Simulation summary

Calculations on SiMe3(OMe) adsorbed on α-cristobalite SiO2(101) with 2.4 OSiMe3 and 2.4 OH per nm² (coverage 0.61 per nm², intact) with RPA+rSE@PBEsol//r2SCAN+rVV10 (remark: not checked against measurements; distant slab atoms move, so it may depend on the cell's size; one of several forms of this termination) yield an adsorption energy (negative if bound) of -0.60 eV.

Calculations on W(NtBu)2(NMe2)2 adsorbed on Si(100)-(2×1), with one H on each dimer atom (coverage 0.42 per nm², intact) with HSE06-D3//r2SCAN+rVV10 (remark: not checked against measurements) yield an adsorption energy (negative if bound) of -0.86 eV.

Calculations on adsorbed SO2 on a bare monoclinic HfO2 (-111) surface (coverage 0.76 per nm², intact) with ωB97M-V//r2SCAN+rVV10 (remark: not checked against measurements) yield an adsorption energy (negative if bound) of -2.56 eV.

With RPBE-D3//r2SCAN+rVV10, we obtain for MoCl5 adsorbed on hydroxylated α-Al2O3(0001), with 15.3 bridging OH per nm² (coverage 0.73 per nm², intact) (remark: not checked against measurements; at best metastable, as a reacted form is lower in r2SCAN+rVV10; a bond of the surface opens) an adsorption energy (negative if bound) of -1.03 eV.